First-principles data

compound	symmetry	system	functional	remark	result
C₁₄H₁₂CdN₈S₂	P-1	-	r²SCAN + spin-orbit coupling	The holes are so heavy that they may hop rather than move in bands, which the calculation assumes	undoped carriers of each sign (900 K) 3.5e+15 per cm³
Ca₄N₄Ta	P-1	-	HSE06	-	calculated least direct gap 0.97 eV; calculated band gap with spin-orbit coupling 0.96 eV
Cr₄CuRhSe₈	F-43m	-	r2SCAN	-	mean Bader charge (Cu) 0.49 e; mean Bader charge (Cr) 1.23 e; mean Bader charge (Rh) 0.33 e; mean Bader charge (Se) -0.72 e
AuLa₃Zn	Cmcm	-	r2SCAN	-	field gradient Vzz (Au) -2.17 ×10²¹ V/m²; field gradient's asymmetry (Au) 0.31; quadrupole coupling size (Au) 28.7 MHz; highest NQR line (Au) 14.6 MHz
AuCa₂CuP₂	P-6m2	197Au Mössbauer spectrum	r2SCAN	-	quadrupole splitting (Au) 6.42 mm/s; field gradient Vzz (Au) 60.5 ×10²¹ V/m²; field gradient's asymmetry (Au) 0.00
As₂BaIrRh	I-4m2	-	r2SCAN	-	field gradient Vzz (Ir) 2.01 ×10²¹ V/m²; field gradient's asymmetry (Ir) 0.00; quadrupole coupling size (Ir) 39.6 MHz; highest NQR line (Ir) 19.8 MHz
Mn₃RhZr₄	Pmmm	-	r2SCAN	-	Curie temperature 816 K; mean field temperature 1190 K; Curie Weiss temperature 1170 K
BBi₃O₉Te	P6₃	-	r2SCAN	-	rms displacement along one axis at 298 K (Bi) 0.083 Å; rms displacement along one axis at 298 K (B) 0.083 Å; rms displacement along one axis at 298 K (Te) 0.071 Å; rms displacement along one axis at 298 K (O) 0.099 Å
InScY	P6₃/mmc	-	r2SCAN	-	Curie temperature 118 K; mean field temperature 194 K; Curie Weiss temperature 194 K
NaNiCl4	P-1	-	r²SCAN+U+rVV10 shifted to the HSE06 gap	-	direct absorption at 589 nm 26 per μm
CrO₈S₂Sn	C2/m	-	r²SCAN + spin-orbit coupling	-	orbital moments (spins along [1 −0.05 −0.16], Cr) -0.037 μB; orbital moments (spins along [0.15 −0.13 1], Cr) -0.012 μB
tetragonal Cu₂S(100)/cubic InSb(110)	-	-	r²SCAN+rVV10 with HSE06 band edges	this method missed its lab check	conduction offset (film less substrate) 0.57 eV